[r2SCAN] TlPdGaF6 (P312, trigonal): ab-plane hole mass = 7.8 m_0, hole effective mass along the c axis = 8.2 m_0
[r2SCAN] beta-barium tetraborate: hole effective mass along [010] = 2.0 m_0, hole effective mass along the c axis = 6.6 m_0, mh* (∥ a) = 41 m_0
[r²SCAN+rVV10] K7NbP4 (Pmn21): mh* (∥ a) = 2.8 m_0, hole effective mass along [010] = 7.0 m_0, hole effective mass along the c axis = 16 m_0
[r2SCAN] CaMgTi2O6 (R3): ab-plane hole mass = 2.3 m_0, hole effective mass along the c axis = 8.2 m_0
[r²SCAN+U] Li2MoOF5 (Cm): hole effective mass at 9° from [101] = 12 m_0, hole effective mass along [010] = 12 m_0, hole effective mass at 5° from [10−1] = 35 m_0
[r²SCAN+U] MgMnGaO4 (P4122): ab-plane hole mass = 30 m_0, hole effective mass along the c axis = 4.9 m_0
[r2SCAN] Pr(HF)(BF4)2F (P21/m, monoclinic): hole effective mass along [010] = 1.9 m_0
[r2SCAN] ZrOSe (P4/nmm, tetragonal): ab-plane hole mass = 0.44 m_0, hole effective mass along the c axis = 1.0 m_0
[r2SCAN] Sr3MgPdO6 (R-3c, rhombohedral): ab-plane hole mass = 3.6 m_0, hole effective mass along the c axis = 2.4 m_0
[r²SCAN+rVV10] Tl3La2NdTe6 (C2/m, monoclinic): hole effective mass perpendicular to the ab plane = 0.24 m_0, mh* (∥ a) = 0.30 m_0, hole effective mass along [010] = 0.30 m_0
[r2SCAN] scandium oxysulphide (Sc2O2S) (P63/mmc, hexagonal): ab-plane hole mass = 0.74 m_0, hole effective mass along the c axis = 6.2 m_0
[r²SCAN+rVV10] In2AlSbSe6 (C2/c, monoclinic): hole effective mass at 10° from [10−1] = 0.85 m_0, hole effective mass along [010] = 1.6 m_0, hole effective mass at 27° from [101] = 2.1 m_0
[r2SCAN] LiTlInF6 (P312, trigonal): ab-plane hole mass = 1.6 m_0, hole effective mass along the c axis = 1.8 m_0
[r²SCAN+U] manganese dihydrogen pyrophosphate (MnH2P2O7) (C2/c, monoclinic): hole effective mass at 16° from [10−1] = 2.3 m_0
[r²SCAN+rVV10] C38H12F10N4 (P-1, triclinic): hole effective mass at 15° from [1−10] = 0.74 m_0, effective mass of holes at 20° to the a-axis = 3.3 m_0
[r²SCAN+rVV10] C10H4CuN5O2 (P-1, triclinic): hole effective mass at 3° from [10−1] = 0.72 m_0, hole effective mass at 7° from [1−11] = 7.2 m_0, hole effective mass at 20° from [110] = 27 m_0
[r2SCAN] caesium iodate (CsIO3) (Pmn21, orthorhombic): hole effective mass along the c axis = 0.76 m_0, mh* (∥ a) = 1.2 m_0, hole effective mass along [010] = 1.5 m_0
[r2SCAN] NaTlO2 (R-3m, rhombohedral): ab-plane hole mass = 2.1 m_0, hole effective mass along the c axis = 8.3 m_0
[r2SCAN] YRuF6 (R-3, rhombohedral): ab-plane hole mass = 20 m_0, hole effective mass along the c axis = 10 m_0
[r²SCAN+rVV10] ZnGeF4 (C2/c, monoclinic): hole effective mass perpendicular to the ab plane = 0.58 m_0, hole effective mass along [010] = 1.4 m_0, mh* (∥ a) = 2.2 m_0
[r2SCAN] BaCuO2Br (Cmcm, orthorhombic): hole effective mass along the c axis = 1.1 m_0, mh* (∥ a) = 2.9 m_0, hole effective mass along [010] = 5.0 m_0
[r²SCAN+rVV10] LiSrTeBr (R-3m, rhombohedral): ab-plane hole mass = 0.98 m_0
[r²SCAN+rVV10] Cu3(SeO3)2Br2 (C2/m, monoclinic): hole effective mass at 9° from [101] = 1.5 m_0, hole effective mass along [010] = 6.3 m_0, hole effective mass at 16° from [10−1] = 13 m_0
[r2SCAN] Mg2AsPO7 (Cm): hole effective mass along [010] = 2.5 m_0, hole effective mass perpendicular to the ab plane = 2.7 m_0, mh* (∥ a) = 15 m_0
[r2SCAN] K3Cd2ZnF9 (P-3m1, trigonal): ab-plane hole mass = 1.2 m_0, hole effective mass along the c axis = 1.2 m_0
[r²SCAN+U+rVV10] dirubidium chromium tetrachloride (Rb2CrCl4) (Cmce, orthorhombic): hole effective mass along [010] = 1.0 m_0, hole effective mass along the c axis = 1.0 m_0, mh* (∥ a) = 22 m_0
[r2SCAN] Mg2NbBO6 (Pnma): hole effective mass along [010] = 3.1 m_0, hole effective mass along the c axis = 4.6 m_0, mh* (∥ a) = 5.7 m_0
[r²SCAN+rVV10] In2Te2S (I41md, tetragonal): ab-plane hole mass = 0.30 m_0, hole effective mass along the c axis = 5.5 m_0
[r2SCAN] Ra2LuO3Cl (P4/nmm, tetragonal): ab-plane hole mass = 1.2 m_0
[r2SCAN] SrLaScO4 (Cmc21, orthorhombic): mh* (∥ a) = 0.78 m_0, hole effective mass along the c axis = 1.6 m_0, hole effective mass along [010] = 24 m_0
[r²SCAN+rVV10] NaMgScCl6 (P-31c, trigonal): ab-plane hole mass = 17 m_0, hole effective mass along the c axis = 1.3 m_0
[r²SCAN+rVV10] C16H16N2O5Zn (P-1, triclinic): hole effective mass at 4° from [101] = 14 m_0, hole effective mass mh* at 11° from the b* axis = 37 m_0